| compound | theory | remark | segregation energy from the same defect in bulk TiN (negative if bound) [eV] |
|---|---|---|---|
| diffusion of the pair of substitutional F and a vacancy on N sites along the Σ3 (111)[1-10] symmetric tilt grain boundary in rock-salt TiN | r2SCAN | not checked against measurements | -0.38 |